DFT results

At the r2SCAN level, MoRhPt₂ (Pmm2) shows a DOS at the Fermi level of 0.70 per eV per atom.
According to r2SCAN+rVV10, C₇H₄AsF₇N₄S₃ (P1̄) has a zz component of the As electric-field-gradient tensor in its principal axis system of 0.99 ×10²¹ V/m², an asymmetry parameter η of the As EFG tensor of 0.96, an absolute value of the nuclear quadrupole coupling constant of arsenic of 7.42 MHz and a highest-frequency As NQR line of 4.24 MHz.
According to r2SCAN with spin–orbit coupling, Cs₃InBi₂ (Ibam) has a r²SCAN energy gap with spin-orbit interaction of 0.27 eV.
According to r2SCAN, Fr₃NbF₈ (I4̄2m) has a mean atoms-in-molecules (AIM) basin volume for Fr of 40.1 Å³, a mean atoms-in-molecules (AIM) basin volume for Nb of 8.1 Å³ and a mean atoms-in-molecules (AIM) basin volume for F of 14.5 Å³.
At the r2SCAN level, Ba₃Ir₄Ge₁₆ (I4/mmm) shows an interband ε2 at 0.5 eV of 73, an interband ε2 at 0.75 eV of 50, an interband ε2 at 1 eV of 33, an interband ε2 at 1.25 eV of 26, an interband ε2 at 1.5 eV of 18 and an interband ε2 at 2 eV of 18.
According to r2SCAN, RhBiSb (P2₁/c) has an interband ε2 at 0.5 eV of 40, an interband ε2 at 0.75 eV of 37, an interband ε2 at 1 eV of 38, an interband ε2 at 1.25 eV of 30, an interband ε2 at 1.5 eV of 27 and an interband ε2 at 2 eV of 25.
At the r2SCAN level, La2NiGaSe5 (Cmc21) shows an elastic constant C11 of 131 GPa, an elastic constant C12 of 40.6 GPa, an elastic constant C13 of 37.7 GPa, an elastic constant C22 of 75.7 GPa, an elastic constant C23 of 25.2 GPa and an elastic constant C33 of 74.2 GPa.
According to r2SCAN+rVV10, Ba₂OSe (Cmc2₁) has a me* of 0.48 m₀.
At the r2SCAN level, Zr₃Ni₂Rh₂As₄ (Pm) shows an As 4s orbital occupancy per atom of 1.5, a band center ε_4s − EF of occupied As states of -12.00 eV, an As 4p orbital occupancy per atom of 3.7 and a band center ε_4p − EF of occupied As states of -4.21 eV.
At the r2SCAN level, YAu₄Al₂ (Pnma) shows an Au–Al nearest-neighbor distance of 2.56 Å and an Y–Au nearest-neighbor distance of 3.07 Å.
At the r2SCAN level, Y2Al3Si (Pmm2) shows an Al–Si nearest-neighbor distance of 2.43 Å, a shortest Al–Al bond length of 2.48 Å, an Y–Al nearest-neighbor distance of 3.11 Å and an Y–Si nearest-neighbor distance of 3.13 Å.
At the r2SCAN level, CaCuN (P4₂/mmc) shows a mean atoms-in-molecules (AIM) basin volume for Ca of 12.8 Å³, a mean atoms-in-molecules (AIM) basin volume for Cu of 17.6 Å³ and a mean atoms-in-molecules (AIM) basin volume for N of 15.0 Å³.